Calculated properties

We ran PBEsol+D3(BJ) on PSeO (space group I4/mmm) and found that its N(E) within ~0.2 eV of EF is 0.157 states/eV per atom.

We ran SevenNet-l3i5+D3(BJ) (machine-learned potential) on fluorite-type SiO2 (space group Fm-3m) and found that its E_form is -1.66 eV/atom. Measurements on SiO2 (phase not stated) find a formation enthalpy of -910.7 kJ/mol (298 K).

We ran GW (G0W0 from r2SCAN) on SbS2 (space group C2/m, No. 12) (biaxially strained by +3% in the (001) plane) and found that its calculated lowest direct bandgap is 1.635 eV.

When PbPdS4 (space group P2/m, No. 10) (constrained to the PdSnS4 lattice) is calculated with LDA (remark: doubtful: it relaxed to a cell whose proportions differ from the given one's by over 8%), the N(E) within ~0.2 eV of EF is 0.304 states/eV per atom.